Computed values

We ran harmonic transition-state theory on optB88-vdW//rev-vdW-DF2 on the reaction Ru(EtCp)(dmpd)* + O* → Ru(dmpd)* + cyclo[C(CH2CH3)(O)CHCHCHCH]* on Ru(10-15) (dmpd: 2,4-dimethylpentadienyl) (remark: the same calculation in rev-vdW-DF2 missed its lab check on barriers; the saddle is only one stage's, and another may be higher; a lower path, on which other bonds change too, may exist; the barrier may be far too high, as the path may not begin at the reactant's lowest pose; DFT didn't follow the whole path) and found that its log10 of the forward rate constant in s⁻¹ (200 °C, per site at unit coverages) is -15.5, its log10 of the forward rate constant in s⁻¹ (300 °C, per site at unit coverages) is -10.6, its log10 of the forward rate constant in s⁻¹ (400 °C, per site at unit coverages) is -7.1 and its log10 of the backward rate constant in s⁻¹ (300 °C, per site at unit coverages) is -12.0.

When CH3C(C)N* → CH3CC* + N* on Mo(321) is calculated with harmonic transition-state theory on RPBE//rev-vdW-DF2, the log10 of the forward rate constant in s⁻¹ (200 °C) is 1.7, the log10 of the forward rate constant in s⁻¹ (300 °C) is 3.6, the log10 of the forward rate constant in s⁻¹ (400 °C) is 5.0 and the log10 of the backward rate constant in s⁻¹ (300 °C, per site at unit coverages) is -2.6.